crystal, space group, theory, lowest optical phonon at the zone centre (negative if imaginary) [cm⁻¹]
Pd4Ag2AlZn, P4/mmm, DFT (PBEsol), 107.4